Calculated properties

A (001) slab of TiSrN2 (space group P4/nmm) was studied in r2SCAN+rVV10, where its ionization potential (IP) equals 2.72 eV.

A (110) slab of Al2GeSe (space group I-42d) was studied in r2SCAN, where its ionization potential (IP) equals 5.19 eV.

The (0001) surface of Ra5Nb4O15 (space group P-3m1) was studied in r2SCAN, where its ionization potential (IP) equals 4.84 eV.

Within r2SCAN, a (110) slab of GaTb3O6 (space group Cmc21) (remark: 4f levels left out) is found to have an ionization potential (IP) of 5.54 eV.

A (01-12) slab of Re2MgBa3O9 (space group P-3m1) was studied in r2SCAN, where its ionization potential (IP) equals 3.27 eV.

The (001) surface of Fe(SCN)2 (space group C2/m) was studied in r2SCAN, where its ionization potential (IP) equals 5.23 eV.

A (110) slab of ULu2O6 (space group Immm) was studied in r2SCAN, where its ionization potential (IP) equals 6.60 eV.

A (10-1) slab of HgGeP2O8 (space group C2/m) was studied in r2SCAN, where its ionization potential (IP) equals 8.25 eV.

Within r2SCAN+rVV10, the (11-20) surface of NaHgF3 (space group R3c) is found to have an ionization potential (IP) of 7.57 eV.

A (01-12) slab of TiNiF6 (space group R-3) was studied in r2SCAN+U, where its ionization potential (IP) equals 9.23 eV.

A (110) slab of zinc-blende CdS was studied in r2SCAN, where its ionization potential (IP) equals 6.25 eV. In the lab, CdS (phase not stated) shows an ionisation energy of 6.7 eV (single crystal, (110) face, 1x1 surface).

Within r2SCAN, a (10-12) slab of Sn3Te2Se (space group P-3m1) is found to have an ionization potential (IP) of 4.18 eV.

A (110) slab of InHg2CuS4 (space group Pmn21) was studied in r2SCAN, where its ionization potential (IP) equals 5.36 eV.

A (110) slab of VTl3Se4 (space group I-43m) was studied in r2SCAN+rVV10, where its ionization potential (IP) equals 5.37 eV.

Within r2SCAN, a (111) slab of cubic Ca3N2 is found to have an ionization potential (IP) of 2.38 eV.

A (11-20) slab of CdMgTeS (space group P3m1) was studied in r2SCAN+rVV10, where its ionization potential (IP) equals 5.52 eV.

The (130) surface of Ca2BiO2(AsO4) (space group Cmc21) was studied in r2SCAN, where its ionization potential (IP) equals 5.19 eV.

The (110) surface of Ag3CuCl4 (space group Pmn21) was studied in r2SCAN+rVV10, where its ionization potential (IP) equals 6.08 eV.

Within r2SCAN+rVV10, the (11-20) surface of K3Na(SO4)2 (space group P-3m1) is found to have an ionization potential (IP) of 6.49 eV.

Within r2SCAN, a (100) slab of TiHfBa2O6 (space group Fm-3m) is found to have an ionization potential (IP) of 4.02 eV.

Within r2SCAN, the (010) surface of ZnAlON (space group Pmc21) is found to have an ionization potential (IP) of 5.72 eV.

Within r2SCAN+rVV10, a (102) slab of ZnHgMg2S4 (space group I-42m) is found to have an ionization potential (IP) of 6.46 eV.

Within r2SCAN, a (010) slab of SnTi9O20 (space group C2/m) is found to have an ionization potential (IP) of 7.81 eV.

A (100) slab of CdLi2I4 (space group Pnma) was studied in r2SCAN+rVV10, where its ionization potential (IP) equals 6.51 eV.

The (01-1) surface of MgS2O7 (space group P-1) was studied in r2SCAN, where its ionization potential (IP) equals 8.78 eV.

A (001) slab of BiSrSe2F (space group P4/nmm) was studied in r2SCAN+rVV10, where its ionization potential (IP) equals 5.38 eV.

A (0001) slab of Bi2S3 (space group R-3m) was studied in r2SCAN+rVV10, where its ionization potential (IP) equals 6.39 eV.

Within r2SCAN, a (102) slab of GaBe2CuTe4 (space group I-42m) is found to have an ionization potential (IP) of 5.12 eV.

A (0001) slab of GeSb2Te4 (space group R-3m) was studied in r2SCAN+rVV10, where its ionization potential (IP) equals 5.05 eV.

Within r2SCAN, a (010) slab of HgMg2Te3 (space group Cc) is found to have an ionization potential (IP) of 5.85 eV.

A (102) slab of Hg2CuBSe4 (space group I-42m) was studied in r2SCAN+rVV10, where its ionization potential (IP) equals 5.25 eV.

Within r2SCAN, a (101) slab of Rh2BeO4 (space group Pnma) is found to have an ionization potential (IP) of 4.92 eV.